Computed values

- reaction Ir(cod)(Cp)* → Ir(cod)* + (Cp)* on Ir(111) precovered with 1.2 (Cp) per nm², 1.61 nm² cell, cod: 1,5-cyclooctadiene: r2SCAN+rVV10//rev-vdW-DF2 (remark: the same calculation in rev-vdW-DF2 missed its lab check on clean surfaces' barriers; DFT didn't follow the whole path; it binds differently on the clean surface; the clean surface's value is doubtful) energy of the transition state less that on the clean surface, both relative to the gas 0.31 eV
- RuOF4* → RuF4* + O* on Ru(0001) precovered with 15.7 Zn/nm², 1.02 nm² cell: optB88-vdW//rev-vdW-DF2 (remark: the same calculation in rev-vdW-DF2 missed its lab check on clean surfaces' barriers; the barrier may be far too high, as the path may not begin at the reactant's lowest pose; it binds differently on the clean surface) energy of the transition state less that on the clean surface, both relative to the gas 2.02 eV
- H<sub>2</sub>O* dissociation to OH* and H* on the PhEt-covered Mo(110) surface (1.7 PhEt/nm²), 1.75 nm² cell, PhEt: ethylbenzene: optB88-vdW//rev-vdW-DF2 (remark: the same calculation in rev-vdW-DF2 missed its lab check on clean surfaces' barriers; the search may have missed a lower arrangement of the layer; the clean surface's cell may differ in width) energy of the transition state less that on the clean surface, both relative to the gas 0.21 eV